| Formula | Symmetry | Functional | Remark | net spin moment [μ_B/atom] |
|---|---|---|---|---|
| CoIn8Ga7Sb16 | I-42m, #121 | r2SCANh | - | 0.08 |
| Y3AlO6 | Cmc2_1, #36 | r²SCAN | - | 0.00 |
| Sn3As2Te6 | R-3m | r2SCAN+rVV10 | - | 0.00 |
| Ca2Sn3O8 | C2/m, #12 | r2SCAN+rVV10 | - | 0.00 |
| HfTiC2 | R-3m | r²SCAN | - | 0.00 |
| C2N2SeS2 | Pnma, #62 | r2SCAN+rVV10 | - | 0.00 |
| PrY3In4(AsO4)8 | I-42m, #121 | B3LYP | 4f moments left out | 0.00 |
| Pd2CuSn | Pmma, #51 | r²SCAN | - | 0.00 |
| V3S4 | P63/m | PBEsol | - | 0.00 |
| LuYO3 | P6_3cm, #185 | r²SCAN | - | 0.00 |
| Ca3SbBO3 | P63/mmc | r2SCAN+rVV10 | - | 0.00 |
| BaP3 | C2/m | r²SCAN | - | 0.00 |